Σ7 (21-30)[0001] symmetric tilt grain boundary in AlB2-type TiB2 by DFT-r2SCAN (remark: not checked against measurements) → grain boundary energy 2.799 J/m², excess volume per area 0.09 Å
Σ3 (55-1)/(117) asymmetric tilt boundary with a [1-10] tilt axis in diamond-structured Si by DFT-HSE06 (remark: not checked against measurements; may depend on the cell's size) → grain boundary energy 0.543 J/m²
bcc Ta Σ57 (774)[1-10] symmetric tilt grain boundary by RPBE (remark: the same calculation in r2SCAN missed its lab check) → grain boundary energy 1.384 J/m²
Σ5 (210)[001] symmetric tilt grain boundary in C11b WSi2 by DFT-PBEsol (remark: not checked against measurements) → grain boundary energy 1.703 J/m²
Σ29 (423)[11-2] symmetric tilt grain boundary in fcc Au by DFT-r2SCAN (remark: this method missed its lab check) → grain boundary energy 0.362 J/m², excess volume per area 0.36 Å
fcc Ag STGB (Σ = 59, rotation axis [1-10], GB plane (553)) by DFT-r2SCAN (remark: this method missed its lab check) → grain boundary energy 0.474 J/m², excess volume per area 0.32 Å
Σ75 (7-51)[11-2] symmetric tilt grain boundary in rock-salt ZrN by DFT-r2SCAN (remark: not checked against measurements) → grain boundary energy 2.146 J/m², excess volume per area 0.73 Å
the (40-41) twin boundary in WC-type WC by DFT-r2SCAN (remark: not checked against measurements; a lower structure may exist) → grain boundary energy 3.264 J/m², excess volume per area 0.15 Å